Simulation summary

| formula | symmetry | case | theory | remark | result |
|---|---|---|---|---|---|
| CSi5 | P3m1, No. 156 | +1.6% biaxial strain parallel to (0001) | GFN1-xTB (tight binding) | doubtful: the gap is so narrow that the bands may be crossed or inverted | calculated smallest direct gap 0.069 eV |
| GeNi3Si2 | P4mm | on the lattice of PtNi3Si2 | MS2 | - | DOS near EF (about ±0.2 eV) 0.455 states/eV per atom |